Computed values

At the r2SCAN level, PuKRbF<sub>6</sub> in P-31c, No. 163 shows an unsigned on-site spin magnetic moment (Pu, w/ SOC) of 3.36 Bohr magnetons and a total spin magnetic moment with spin-orbit coupling of 3.86 μB per formula unit.